First-principles data

Ti-Rh-Pt-Cu compound TiRhPtCu (space group #47), at 1.5 GPa by r²SCAN -> density of electronic states g(E) within roughly 0.2 eV on either side of the Fermi level 0.199 states/eV per atom, average Fermi velocity 4.232 10⁵ m/s
indium bismuth sulfide In₄BiS₃ (space group #139), at 6 GPa by HSE -> density of electronic states g(E) within roughly 0.2 eV on either side of the Fermi level 0.292 states/eV per atom